crystal; symmetry; case; theory; average nearest-neighbor outward relaxation at the defect site [angstrom]; maximum atomic displacement in the host lattice [angstrom]
trigonal Ba3SrTa2O9; P-3m1, No. 164; neutral oxygen vacancy (6-fold site), 30 atoms per supercell; DFT-LDA; 0.025; 0.179
trigonal CoNi2Si6; P-3m1, No. 164; neutral silicon-on-nickel antisite defect, 36 atoms per supercell; GGA-PBE; 0.096; 0.104
GeBiSbSe4; R3m; neutral Se vacancy (next to 3 Bi and 3 Ge), 28-atom cell; rev-vdW-DF2; -0.080; 0.165
monoclinic ordered GaP0.2As0.8; Cm, No. 8; neutral phosphorus-on-arsenic antisite defect (site 2 of 4), 30 atoms per supercell; GGA-PBEsol; -0.066; 0.068
Ga2Al4As2PSb3; Pm; neutral Al-on-As antisite (site 2 of 2), 48-atom cell; GGA-PBEsol; 0.027; 0.243
trigonal InAl2As3; P3m1, No. 156; neutral indium vacancy, 24 atoms per supercell; DFT-LDA; -0.377; 0.428
triclinic BiSb5Se3Te6; P1, No. 1; neutral tellurium-on-antimony antisite defect (site 2 of 5), 30 atoms per supercell; PBE+D3(BJ); 0.022; 0.142
rhombohedral NaInSe2; R-3m, No. 166; neutral sodium-on-indium antisite defect, 28 atoms per supercell; GGA-PBEsol; 0.182; 0.184
monoclinic ordered Sn0.3Ge0.3Si0.4; Cm, No. 8; neutral germanium vacancy (next to 1 Ge and 3 Sn), 30 atoms per supercell; GGA-PBE; -0.422; 0.536
Ga2AlP3; P3m1; neutral Al-on-Ga antisite (site 3 of 4), 48-atom cell; GGA-PBEsol; 0.004; 0.008
hexagonal MoSiC2; P6_3mc, No. 186; neutral carbon vacancy (next to 1 Mo and 3 Si), 32 atoms per supercell; GGA-PBEsol; -0.175; 0.425
orthorhombic TaNbW2S8; Imm2, No. 44; neutral tungsten vacancy, 24 atoms per supercell; PBE+D3(BJ); 0.028; 0.432
YSc2In2N5; R-3m; neutral N vacancy (next to 6 Sc), 30-atom cell; GGA-PBEsol; 0.114; 0.120
monoclinic Ge2N2O; Cm, No. 8; neutral germanium vacancy, 30 atoms per supercell; GGA-PBEsol; -0.006; 0.301
orthorhombic IrCo2NiAl4; Pmm2, No. 25; neutral cobalt-on-nickel antisite defect, 32 atoms per supercell; GGA-PBEsol; -0.015; 0.019
hexagonal ordered Ta0.5Nb0.5Co3; P-6m2, No. 187; neutral cobalt vacancy (site 1 of 2), 24 atoms per supercell; GGA-PBEsol; -0.013; 0.091
monoclinic InGaAl2P4; Pm, No. 6; neutral aluminum-on-indium antisite defect, 32 atoms per supercell; GGA-PBEsol; -0.137; 0.140
trigonal Al2AsBi; P3m1, No. 156; neutral arsenic-on-aluminum antisite defect (next to 1 As and 3 Bi), 36 atoms per supercell; GGA-PBE; 0.119; 0.203
cubic sodium molybdate; Fd-3m, No. 227; neutral molybdenum vacancy, 28 atoms per supercell; r²SCAN; -0.475; 0.475
trigonal Sn3SSe2; P-3m1, No. 164; neutral tin vacancy (next to 6 Se), 24 atoms per supercell; GGA-PBEsol; 0.019; 0.099
CoNi3Si8; Pm-3m; neutral Co-on-Ni antisite, 24-atom cell; GGA-PBE; -0.028; 0.028
tetragonal FeCo2Ni; I-4m2, No. 119; neutral cobalt vacancy (site 1 of 2), 32 atoms per supercell; GGA-PBEsol; -0.020; 0.048
Y2Mn2O7; Fd-3m; neutral Mn vacancy, 44-atom cell; GGA-PBEsol; 0.184; 0.227
trigonal La5YO9; P3m1, No. 156; neutral lanthanum vacancy (site 5 of 5), 45 atoms per supercell; GGA-PBE; 0.353; 0.699